First-principles data

amorphous InGaZnO4 (cooled at 3 K/ps), O atom (bonded to 2 In and 2 Zn at 1.86 to 2.22 Å), defect-free, quenched sample 2
functional: r²SCAN with semicore states
remark: such values missed their lab check; a learned potential made the glass
¹⁷O C_Q: -2.38 MHz

amorphous InGaZnO_x (In/Ga/Zn molar ratio 1/3/2), O atom (bonded to 1 Ga and 2 Zn; 3.91 Å from the defect) at interstitial H (charge +1; as a hydroxyl; nearest metals Ga at 2.3 Å, Zn at 2.4 Å, Zn at 2.7 Å, Zn at 2.7 Å and Ga at 3.2 Å)
functional: r2SCAN
remark: such values missed their lab check; a learned potential made the glass
¹⁷O C_Q: 6.01 MHz
EFG asymmetry parameter η: 0.32

amorphous In-Ga-Zn oxide (In:Ga:Zn = 1:1:2), O atom (bonded to 1 In and 2 Ga at 1.80 to 2.09 Å), defect-free, quenched sample 2
functional: LAK on r²SCAN geometries
remark: such values missed their lab check; a learned potential made the glass
¹⁷O C_Q: 3.44 MHz

amorphous InGaZnO_x (In/Ga/Zn molar ratio 1/1/4), O atom (bonded to 1 Ga and 3 Zn; 2.85 Å from the defect) at interstitial H (charge -1; as H on metal; nearest metals Ga at 1.6 Å, Zn at 2.6 Å, Zn at 2.9 Å, Zn at 3.0 Å and Zn at 3.0 Å)
functional: LAK on r²SCAN geometries
remark: such values missed their lab check; a learned potential made the glass; usually not the lowest form at this charge
¹⁷O C_Q: 3.26 MHz

amorphous In-Ga-Zn oxide (In:Ga:Zn = 1:3:6), O atom (bonded to 4 Zn; 3.51 Å from the defect) at interstitial H (charge -1; as a hydroxyl; nearest metals Zn at 2.4 Å, Zn at 2.4 Å, In at 2.6 Å, Zn at 2.7 Å and Zn at 2.7 Å)
functional: LAK on r²SCAN geometries
remark: such values missed their lab check; a learned potential made the glass; metals trap two of the electrons, and in HSE06 such forms are almost never as stable as charge +1
¹⁷O C_Q: 1.62 MHz

a-Ga-Zn-O (cation ratio Ga:Zn = 2:1), O atom (bonded to 2 Ga and 1 Zn; 3.00 Å from the defect) at interstitial H (charge -1; as a hydroxyl; nearest metals Ga at 2.5 Å, Ga at 2.5 Å, Zn at 2.6 Å, Zn at 2.7 Å and Ga at 3.1 Å)
functional: r2SCAN
remark: such values missed their lab check; a learned potential made the glass; metals trap two of the electrons, and in HSE06 such forms are almost never as stable as charge +1; includes a lasting rearrangement of the glass
¹⁷O C_Q: 4.93 MHz
EFG asymmetry parameter η: 0.54

a-In-Zn-O (cation ratio In:Zn = 1:5), O atom (bonded to 1 In and 3 Zn; 3.10 Å from the defect) at an O vacancy holding two H (charge +2; as one H on metal and a hydroxyl; the missing O was bonded to 3 In; nearest metals In at 2.1 Å, In at 2.2 Å, In at 2.9 Å, Zn at 3.5 Å and In at 3.6 Å)
functional: r2SCAN
remark: such values missed their lab check; a learned potential made the glass
¹⁷O C_Q: 1.80 MHz
EFG asymmetry parameter η: 0.70

Ga2O3 with an amorphous structure, O atom (bonded to 3 Ga; 3.20 Å from the defect) at interstitial H (charge -1; as a hydroxyl; nearest metals Ga at 2.4 Å, Ga at 2.4 Å, Ga at 2.8 Å, Ga at 3.0 Å and Ga at 3.3 Å)
functional: LAK on r²SCAN geometries
remark: such values missed their lab check; a learned potential made the glass; metals trap two of the electrons, and in HSE06 such forms are almost never as stable as charge +1; includes a lasting rearrangement of the glass
¹⁷O C_Q: 5.21 MHz

In2O3 with an amorphous structure, O atom (bonded to 3 In; 3.04 Å from the defect) at an O vacancy holding one H (charge +1; as H on metal; the missing O was bonded to 3 In; nearest metals In at 1.9 Å, In at 2.3 Å, In at 2.4 Å, In at 3.4 Å and In at 4.0 Å)
functional: r2SCAN
remark: such values missed their lab check; a learned potential made the glass
¹⁷O C_Q: 4.59 MHz
EFG asymmetry parameter η: 0.45

amorphous InGaZnO_x (In/Ga/Zn molar ratio 1/4/1), O atom (bonded to 3 Ga; 3.74 Å from the defect) at interstitial H (charge +1; as a hydroxyl; nearest metals Ga at 2.3 Å, Zn at 2.5 Å, Ga at 2.5 Å, Ga at 2.5 Å and Zn at 2.8 Å)
functional: r2SCAN
remark: such values missed their lab check; a learned potential made the glass
¹⁷O C_Q: 4.07 MHz
EFG asymmetry parameter η: 0.46

amorphous InGaZnO_x (In/Ga/Zn molar ratio 5/1/3), O atom (bonded to 1 Ga and 2 Zn at 1.84 to 1.95 Å), defect-free, quenched sample 3
functional: r²SCAN with semicore states
remark: such values missed their lab check; a learned potential made the glass
¹⁷O C_Q: 4.30 MHz

amorphous InGaZnO_x (In/Ga/Zn molar ratio 2/1/3), O atom (bonded to 3 In and 1 Zn at 1.94 to 2.47 Å), defect-free, quenched sample 2
functional: LAK on r²SCAN geometries
remark: such values missed their lab check; a learned potential made the glass
¹⁷O C_Q: 2.72 MHz